First-principles data

4H-SiC, Hg_Si defect, hexagonal Si site, spin moment 2 μB in charge state 0 and 1 μB in charge state -1
functional: HISS
remark: such values missed their lab check
emission linewidth at 0 K for electron capture by the 0 charge state: 0.34 eV
photoluminescence linewidth at 0 K for recombination of a valence-band hole with the defect in charge state -1: 0.31 eV

Mo-for-Al substitution at the Σ5 (310)[001] symmetric tilt grain boundary in NiAl of CsCl type, one segregated atom for every 0.78 nm² of boundary
functional: RPBE
remark: not checked against measurements
Rice-Wang strengthening energy per solute atom (positive = strengthening, negative = embrittling), solute in its most stable site on either fracture surface: 0.15 eV

CH₂C(NH₂)NH₂(a) → CH₂C(NH)NH₂(a) + H(a) on NiSi(111)-Ni/Si
functional: optB88-vdW//rev-vdW-DF2
remark: the same calculation in rev-vdW-DF2 missed its lab check; the surface itself rearranges
activation barrier relative to the adsorbed reactant: 0.79 eV
TS energy vs. gas-phase reactant: -1.40 eV

an O vacancy near the interface of amorphous Al2O3 on bixbyite In2O3(001), 4.7 Å into the bixbyite In2O3 from interface 1, total charge +2, reaction: H in the O vacancy + H on a nearby anion → the vacancy + H2
functional: HISS
remark: one path at one site in one model; the H2 is bound to the site; not checked against measurements
activation energy of the forward reaction: 1.07 eV
E_TS − E_FS: 0.07 eV
reaction energy: 1.00 eV

Ga-Zn-O in the amorphous phase (Ga:Zn at. ratio 5:1), O atom (neighbours Ga at 1.90 Å (which has 3 O), Ga at 1.91 Å (4 O), Ga at 1.92 Å (4 O); 3.18 Å from the defect) at an O vacancy holding one H (charge 0; as H on metal; the missing O was bonded to 3 Ga; nearest metals Ga at 1.7 Å, Ga at 1.8 Å, Ga at 2.4 Å, Ga at 3.4 Å and Ga at 3.7 Å)
functional: r2SCAN
remark: not checked against measurements; a learned potential made the glass; this form is never the stable one in HSE06
¹⁷O a_iso: -49.7 MHz
smallest-magnitude principal value of the ¹⁷O hyperfine tensor: -39.3 MHz
principal ¹⁷O hyperfine coupling constant of intermediate magnitude: -39.7 MHz
¹⁷O hyperfine tensor eigenvalue of greatest magnitude: -70.2 MHz

single gas-phase pair of neutral Na and Ti atoms, lowest electronic state found, classical scattering, repulsive part of the potential, vs. center-of-mass energy
functional: scalar-relativistic MP2
remark: not checked against measurements; less sure, as one determinant describes the pair poorly
cross section for momentum transfer at an energy of 100 eV: 2.89 Å²
cross section for momentum transfer at an energy of 300 eV: 1.49 Å²
cross section for momentum transfer at an energy of 1000 eV: 0.689 Å²
cross section for momentum transfer at an energy of 3000 eV: 0.299 Å²

zincblende GeSi, Nb_Si defect, ordered structure, charge state -1, 2 unpaired electrons, free-carrier scattering neglected
functional: HSE06 (partly with r²SCAN force constants) + T-matrix and Boltzmann transport
remark: the same calculation in r2SCAN missed its lab check on dopants that give free carriers; leaves out scattering by the defect's spin or reorientation; from a small supercell, whose images affect the defect strongly; the real, disordered material conducts heat much less well
lattice thermal conductivity at 300 K for a defect concentration of 1 × 10¹⁷ cm⁻³: 131 W/m-K
lattice thermal conductivity at 300 K for a defect concentration of 1 × 10¹⁸ cm⁻³: 121 W/m-K
phonon contribution to the thermal conductivity at 300 K with 1 × 10¹⁹ defects per cm³: 87.6 W/m-K
κ_L at 300 K with 1 × 10²⁰ defects/cm³: 42.4 W/m-K
lattice thermal conductivity (LTC) with 1 × 10^21 defects/cm^3 at T = 300 K: 15.5 W/m-K

homogeneous gas reaction in which GeH₄ and Zn(C₂H₅)₂ swap ligands to yield GeH₃CH₂CH₃ and ZnH(C₂H₅)
functional: ωB97X-D3(BJ)
length of the newly formed Ge–C bond in the first product: 1.95 Å
Ge-C Mayer BO (bond formed, product 1): 1.02
first product's Hirshfeld charge on germanium: 0.27 e
length of the newly formed Zn–H bond in the second product: 1.54 Å
BO_Mayer(Zn–H) of the new bond in product 2: 0.94
partial atomic charge of zinc in the second product (Hirshfeld method): 0.41 e

gas-phase dissociation TiMeF → TiF + CH3
functional: PBE0-D3(BJ)//ωB97X-D3(BJ)
remark: not checked against measurements
BDE at 0 K: 2.66 eV

uncovered (111) face of iridium, C atom (bonded to H, O and 2 C) of intact adsorbed AlMe2(OiPr), surface coverage 0.98 nm⁻²
functional: PBEsol ΔSCF on r²SCAN+rVV10 geometries
remark: its lab check passed, but had no case like this; partly dissociated, with a bond stretched by over 18%
binding energy of the C 1s photoemission line (zero at the Fermi level, calibrated using one measured line): 285.64 eV

Ni₂Al₃ (space group P3̄m1), Si_Ni defect
functional: LAK + defect scattering theory
remark: not checked against measurements
direction-averaged residual resistivity per atomic percent in the dilute limit: 12.0 μΩ cm per at.%

reaction Ru(Me-amd)2(CO)2(g) + 4 HCOOH(g) → Ru(s) + 4 HCN(g) + 10 CO(g) + 11 H2(g), Me-amd: N,N'-dimethylacetamidinate
functional: r²SCAN+rVV10//rev-vdW-DF2
remark: this method missed its lab check, putting depositions too far uphill
ΔE_el for the reaction: 21.11 eV
ΔG at 200 °C with each gas at 1 bar: 4.83 eV
ΔG at 300 °C with each gas at 1 bar: 2.09 eV
ΔG at 400 °C with each gas at 1 bar: -0.67 eV

oxygen vacancy (V_O) close to the interface between amorphous SiO₂ and amorphous InGaZnO₄ (model 2), 0.4 Å deep in the a-SiO₂ layer measured from interface 1, bonded to 2 In and 1 Si
functional: HISS
remark: one site in one model; a metastable level in HSE06; includes a wider rearrangement of the stack; the same calculation in HSE06 missed its lab check
thermodynamic transition level ε(+2/+1) relative to the valence band maximum of amorphous InGaZnO₄: 2.26 eV
thermodynamic transition level ε(+1/0) relative to the valence band maximum of amorphous InGaZnO₄: 1.96 eV

a 5-layer stack of WS2 in AbA CaC AbA CaC AbA stacking, sites lettered from the bottom, anions in capitals
functional: rev-vdW-DF2 with spin-orbit coupling
remark: not checked against measurements
valence band maximum at the Γ point with respect to the top-surface vacuum level: -5.381 eV
proportion of the valence-band-edge state localised in layer 1 from the bottom: 6 %
proportion of the valence-band-edge state localised in layer 2 from the bottom: 24 %
proportion of the valence-band-edge state localised in layer 3 from the bottom: 40 %
proportion of the valence-band-edge state localised in layer 4 from the bottom: 24 %
proportion of the valence-band-edge state localised in layer 5 from the bottom: 6 %

cubic diamond (C), Se_C defect, charge-neutral
functional: HSE06 (partly with r²SCAN force constants) + T-matrix and Boltzmann transport
remark: the same calculation in r2SCAN missed its lab check; rough, as it's largely extrapolated to long waves; from a small supercell, whose images affect the defect strongly; rough, as an atom is too loosely held to be harmonic; rough, as it relaxed to another structure than r2SCAN's; that move may be an artifact of one k-point; rough, as its distortion may be an artifact of one k-point
lattice thermal conductivity (LTC) with 1 × 10^21 defects/cm^3 at T = 300 K: 44.5 W/m-K

c-Si, Ge_Si–Nᵢ pair, charge 0, Cs symmetry, local vibrational mode: the 2nd highest of 3 found about its light atoms
functional: r2SCAN
remark: further local modes may be missing
Δω_harm (¹⁴N → ¹⁵N at the defect N): -19.1 cm⁻¹